Simulation summary

Formula; Space group; System; Functional; Remark; Result
clean Cu(111); -; "reaction RuO4 → RuO3* + O* at a full inhibitor layer of hexafluoroacetylacetone (enol) (bound by Hhfac → C5HO2F6* + ½ H2; 2.7 per nm²), 1.48 nm² surface unit cell, gas-phase pressure of 10 Pa"; transition-state theory on r2SCAN+rVV10; "not checked against measurements; an unconfirmed saddle; the inhibitors move aside, over an unknown barrier; with estimated vibrations"; "Arrhenius activation energy of the reaction from the adsorbed state (250 °C) 0.99 eV; log10 of the prefactor of the reaction from the adsorbed state in s⁻¹ (250 °C) 13.2; log10 of the rate constant of the reaction from the adsorbed state in s⁻¹ (250 °C) 3.6; log10 of the reverse rate constant in s⁻¹ (250 °C) 10.7; log10 of the forward rate per site in s⁻¹, ignoring the reverse reaction (250 °C) 3.5"
β-silicon nitride; -; B on the Si site neighboring C on the N site, charge +1, spin 1/2, on the N site with 3 Si at a mean 1.73 Å, about C1 symmetry, nucleus: N with 3 Si at 1.73 to 1.74 Å, 2.77 Å from the atom with the most spin; r2SCAN on HSE06 geometries; -; "quadrupole coupling eQVzz/h of ¹⁴N -2.11 MHz; net spin on the atom (in its Voronoi cell) 0.045 electrons"
alpha-quartz silica; P3221; Zn on the Si site, ground-state structure at each charge state q; HSEsol; "depends on the cell's size; not checked against measurements"; "pressure coefficient of the transition level's height above the valence band (0/-1) -84 meV/GPa; pressure coefficient of the transition level's depth below the conduction band (0/-1) 188 meV/GPa"
gas-phase dissociative ionization e⁻ + RuCp(dmpd) → RuCp⁺ + dmpd + 2 e⁻; -; dmpd: 2,4-dimethylpentadienyl; B2GP-PLYP-D3(BJ)//ωB97X-D3(BJ); "not checked against measurements; spin-contaminated"; thermochemical threshold energy at 0 K 11.27 eV
amorphous In-Ga-Zn-O (In:Ga:Zn = 3:1:2); -; "Ga atom (neighbours O at 1.84, 1.84, 1.87 and 1.87 Å; nearest metal Zn at 2.86 Å; 3.72 Å from the defect) at interstitial H (charge +1; as a hydroxyl; nearest metals Zn at 2.3 Å, Zn at 2.3 Å, Zn at 2.5 Å, In at 2.6 Å and In at 2.7 Å)"; HSE06 ΔSCF on r2SCAN geometries; "not checked against measurements; a learned potential made the glass; without the cell's charged background, about 0.2 eV higher per unit of positive charge"; core-level Ga 2p binding-energy shift (relative to its element's mean in the defect-free film) -0.03 eV
H-adsorbed AlN(10-10) (θ = 8.6 H/nm², initially adsorbate-free surface); -; reaction 1/2 H2(g) → H(surface), A = 0.93 nm² per surface cell; rev-vdW-DF2//r2SCAN+rVV10; not checked against measurements; "mean reaction energy (from zero up to this coverage) -0.82 eV; mean reaction energy (from 6.5 per nm² up to this coverage) -0.87 eV"
Mg-doped monoclinic Hf0.5Zr0.5O2 (P21/c) with Mg on 3.12% of cation sites and charge-compensating vacancies on 1.56% of O sites; -; on a (001) polar-phase template at +3% epitaxial strain, in its own energetically favored orientation, one Zr16Hf15MgO63 quasirandom configuration; r²SCAN; not checked against measurements; "mean static permittivity (at fixed strain) 19.1; static permittivity normal to the film (at fixed strain, with its long axis in the film's plane and its twofold axis in the film's plane) 20.8; mean optical permittivity 4.62; lowest principal static permittivity (at fixed strain) 16.4; middle principal static permittivity (at fixed strain) 20.1; highest principal static permittivity (at fixed strain) 21.0"
amorphous In-Ga-Zn-O (In:Ga:Zn = 1:1:2); -; "In atom (neighbours O at 2.05, 2.15, 2.15, 2.26, 2.31 and 2.36 Å; nearest metal Zn at 3.02 Å; 5.19 Å from the defect) at an O vacancy (charge +1; the missing O was bonded to 1 In and 2 Zn; nearest metals Zn at 1.9 Å, In at 2.0 Å, Zn at 2.4 Å, Zn at 2.8 Å and In at 3.4 Å)"; r²SCAN; "a learned potential made the glass; this form is never the stable one in HSE06"; "net s spin on the atom (in its PAW sphere) 0.005 electrons; net p spin on the atom (in its PAW sphere) 0.002 electrons; net d spin on the atom (in its PAW sphere) 0.001 electrons"
gas-phase dissociative ionization e⁻ + TiCl3(OEt) → TiCl3 + OEt⁺ (rearranged) + 2 e⁻; -; -; r2SCAN-D4//ωB97X-D3(BJ); not checked against measurements; thermochemical threshold energy at 0 K 10.61 eV
first intermediate in the aqueous cleavage of the Si-N bond of Si(NH2)-NH at a corner of the cage Si4(NH)6, whose other corners bear H (a cluster model of silicon nitride) by HF2⁻; -; "3 further explicit waters, etchant at 1 mol/L, associative path; at this point: adduct"; B3LYP-D4/C-PCM; -; "Si-N distance (bond to the leaving group) 1.758 Å; Si-F distance (new bond) 1.718 Å; angle between the new bond and the bond to the leaving group 94 degrees"
gaseous Se(OMe)2⁻; -; doublet, anion of: dimethoxoselenium; ωB97X-D3(BJ); -; "Hirshfeld charge on the Se atom -0.11 e; Hirshfeld charge on each methoxo ligand -0.45 e; Hirshfeld spin population on the Se atom 0.69; Hirshfeld spin population on each methoxo ligand 0.16"
gas-phase dissociative ionization e⁻ + InMe(NHtBu) → InMe⁺ + NHtBu + 2 e⁻; -; -; B2GP-PLYP-D3(BJ)//ωB97X-D3(BJ); not checked against measurements; thermochemical threshold energy at 0 K 8.71 eV
alpha-arsenic triselenide; -; Sb on the Se site, Wyckoff position 4e, coordinated by 2 As at 2.45 Å on average; DD-RSH-CAM; -; "distance from the Sb atom to its nearest neighbour, As (charge -1) 2.66 Å; displacement of the Sb atom from the lattice site (charge -1) 0.41 Å"
nitrogen substituting for oxygen in amorphous indium gallium oxide with In:Ga = 3:1; -; -; DD-PBE0; "a learned potential made the glass; not checked against measurements, and a related check on crystals missed; the sites that gave a value needn't be typical"; standard deviation over sites of the reaction energy of filling the O vacancy (from ½N2, charge 0 when empty and -1 when filled, Fermi level at the conduction band minimum) 0.42 eV
ligand-exchange equilibrium [MoO2(OH)2(H2O)] + H2O2 ⇌ [MoO2(O2)(H2O)2] + H2O in water; -; ligand, in any protonation state: peroxide; LC-ωPBE-D3(BJ)/SMD//B3LYP-D4 with no outer waters; not checked against measurements, and ωB97M-V/SMD's mean absolute error on binding constants is 8.1 log units; log10 of the equilibrium constant at 25 °C 0.0
neon–indium neutral-atom pair in isolation; -; energies in the center-of-mass system, collision at zero impact parameter, lowest state found; scalar-relativistic Hartree-Fock; not checked against measurements; "distance of closest approach (at 1000 eV) 0.496 Å; distance of closest approach (at 3000 eV) 0.3261 Å"
In2O3 (amorphous); -; O atom (bonded to 4 In at 2.22 to 2.47 Å), pristine, quenched model 4; r²SCAN; "such values missed their lab check; a learned potential made the glass"; "quadrupole coupling C_Q of ¹⁷O -2.74 MHz; field-gradient asymmetry η 0.83"
atomic O adsorbed on bare 4H-SiC(11-20); -; surface coverage 0.93 /nm²; HSE06-D3//r2SCAN+rVV10; "the same calculation in r2SCAN+rVV10 missed its lab check; a bond of the surface opens"; "adsorption energy (negative if bound) -5.12 eV; adsorption energy (against half a free O2 molecule) -2.41 eV"
Ga2O3 (amorphous); -; "Ga atom (neighbours O at 1.79, 1.81, 1.81 and 1.97 Å; nearest metal Ga at 2.84 Å; 2.7 Å from the defect) at interstitial H (charge 0; as unbonded H; nearest metals Ga at 2.4 Å, Ga at 2.7 Å, Ga at 2.8 Å, Ga at 2.9 Å and Ga at 3.0 Å)"; r²SCAN; "a learned potential made the glass; this form is never the stable one in HSE06"; "net s spin on the atom (in its PAW sphere) -0.001 electrons; net p spin on the atom (in its PAW sphere) -0.002 electrons; net d spin on the atom (in its PAW sphere) 0.000 electrons"
gaseous Al(MeCp)I2; -; 10 Pa in 100 Pa of N2; unimolecular rate theory on r2SCAN-D4//PBE0-D3(BJ); the same calculation in ωB97M-V missed its lab check on main-group rates; "log10 of an upper bound on the total one-step unimolecular decomposition rate in s⁻¹ (100 °C) -14.0; log10 of an upper bound on the total one-step unimolecular decomposition rate in s⁻¹ (200 °C) -8.3; log10 of an upper bound on the total one-step unimolecular decomposition rate in s⁻¹ (300 °C) -4.7; log10 of an upper bound on the total one-step unimolecular decomposition rate in s⁻¹ (400 °C) -2.0; temperature at which an upper bound on the total one-step unimolecular decomposition rate reaches 0.01 s⁻¹ 400 °C"
dissociative electron attachment to gas-phase HfCl3I yielding HfCl3⁻ + I; -; -; CCSD(T)//ωB97X-D3(BJ); not checked against measurements; thermochemical threshold energy at 0 K 2.20 eV
SnO2 (P42/mnm) heavily doped with Mo to 1.1×10²¹ cm⁻³ (4.17% substitution of Sn); -; without spin-orbit coupling, periodic arrangement of neutral dopant atoms, undoped bulk r2SCAN cell dimensions; r²SCAN; "not checked against measurements; dopant states pin the Fermi level, so the carrier count is an estimate"; "shift of the valence band edge on doping (aligned at the host's cores) -0.006 eV; spectral weight kept by the valence band edge 100 %; share of the valence band edge on Mo 0.0 %; spin splitting of the valence band edge (minority minus majority) 0.005 eV; shift of the conduction band edge on doping (aligned at the host's cores) 0.143 eV; spectral weight kept by the conduction band edge 95 %"
amorphous In-Ga-Zn oxide (In:Ga:Zn = 3:1:1); -; "In atom (neighbours O at 2.03, 2.15, 2.16, 2.16, 2.38 and 2.55 Å; nearest metal Zn at 3.00 Å; 2.77 Å from the defect) at interstitial H (charge +1; as a hydroxyl; nearest metals In at 2.6 Å, In at 2.6 Å, In at 2.8 Å, In at 2.9 Å and In at 3.1 Å)"; HSE06 on r2SCAN geometries; "such values missed their lab check, which had only other elements; a learned potential made the glass"; "quadrupole coupling C_Q of ¹¹⁵In -321 MHz; field-gradient asymmetry η 0.68"
oxygen atom at a regular site near the amorphous HfO2/amorphous In3GaZn2O8 interface; -; 4.0 Å into the amorphous In3GaZn2O8 from interface 1, total charge +1, reaction: O-H → H on another O, sought towards the channel's middle; HSE; "one path at one site in one model; not checked against measurements"; forward barrier 0.21 eV
CH3NH2* dissociation to CH3NH* + H* at the (111) surface of nickel; -; -; harmonic transition-state theory on r2SCAN+rVV10//rev-vdW-DF2; the same calculation in rev-vdW-DF2 missed its lab check on barriers; "log10 of the forward rate constant in s⁻¹ (200 °C) 1.4; log10 of the forward rate constant in s⁻¹ (300 °C) 3.5; log10 of the forward rate constant in s⁻¹ (400 °C) 4.9; log10 of the backward rate constant in s⁻¹ (300 °C, per site at unit coverages) 2.5; log10 of the reaction probability per collision from the gas (300 °C) -2.9"
clean α-Al2O3(0001); -; "C atom (bonded to 3 H and Pt; one of 3 alike) of intact adsorbed Pt(MeCp)Me3, at a coverage of 0.73/nm²"; r2SCAN on r2SCAN+rVV10 geometries; -; "Bader charge of C (ground state) -0.13 e; Bader charge of C (with the core hole, counting its charge) -1.03 e; adsorbate's gain of Bader electrons with the core hole (which overstates the charge transfer) 0.08; range of the initial-state C 1s shifts over the like atoms (highest less lowest) 0.23 eV"
yttrium-doped tetragonal HfO2 (space group P42/nmc) with Y on 12.5% of its cation sites and compensating vacancies on 3.12% of its O sites; -; zero stress, one Hf28Y4O62 special quasirandom structure (SQS); r²SCAN; "not checked against measurements; the tetragonal cell is distorted, and is tetragonal only on average"; theoretical band gap (counting any defect levels) 4.8 eV
Si(100)-(2×1) with one Si–OH and one Si–H per dimer and all Si–OH sites along the same edge of the row; -; reaction Mo(CO)6 → Mo(CO)5* + CO, 1.18 nm² surface unit cell, gas-phase pressure of 10 Pa; transition-state theory on optB88-vdW//r2SCAN+rVV10; r2SCAN+rVV10 missed its lab check on sticking probabilities; "Arrhenius activation energy of the reaction from the adsorbed state (250 °C) 1.27 eV; log10 of the rate constant of the reaction from the adsorbed state in s⁻¹ (250 °C) 0.6; log10 of the reverse rate constant in s⁻¹ (250 °C) 8.5; log10 of the reaction probability per collision (250 °C) -11.6"
amorphous phase of Al3O3N; -; reaction Al-O + H2O → Al-OH + H-O of one molecule with one Al-O bond, at one 1.85 Å bond picked for a low transition state, with the attacked Al bonded to 4 O and 1 N, and the leaving O to 3 Al at angles of 132° and 139° to the bond, in the product; r2SCAN+rVV10; "a learned potential made the glass; other bonds change too"; "Bader charge of the attacked Al 2.50 e; Bader charge of the leaving O -1.52 e; Bader charge of the molecule's O -1.48 e; Bader charge of the transferred H 0.65 e"
Zn(C2H5)Cl* dissociation to Zn(C2H5)* + Cl* at the (111) surface of iridium; -; -; harmonic transition-state theory on RPBE//rev-vdW-DF2; a bond is so stretched that an adsorbate may be little more than its pieces; "log10 of the forward rate constant in s⁻¹ (200 °C) 12.3; log10 of the forward rate constant in s⁻¹ (300 °C) 12.3; log10 of the forward rate constant in s⁻¹ (400 °C) 12.4"
wurtzite Al0.67Sc0.33N doped with Zn on 6.25% of cation sites and charge-compensated by vacancies on 2.08% of the N sites; -; stress-free, Al29Sc16Zn3N47 SQS supercell, one configuration, monodomain; GGA-PBEsol; not checked against measurements; "piezoelectric constant e33 2.67 C/m²; piezoelectric constant e31 -0.69 C/m²; piezoelectric constant e15 -0.26 C/m²; piezoelectric constant e31,f of a clamped film -2.57 C/m²"
reaction Al(CH3CH(CH2)CH3)(CH3CH(CH3)O)* → Al(CH3CH(CH3)O)* + CH3CH(CH2)CH3* on Al-terminated Al3Ti(110); -; -; harmonic transition-state theory on r2SCAN+rVV10//rev-vdW-DF2; the same calculation in rev-vdW-DF2 missed its lab check on barriers; "log10 of the forward rate constant in s⁻¹ (200 °C) 1.5; log10 of the forward rate constant in s⁻¹ (300 °C) 3.5; log10 of the forward rate constant in s⁻¹ (400 °C) 4.9; log10 of the backward rate constant in s⁻¹ (300 °C, per site at unit coverages) 11.5"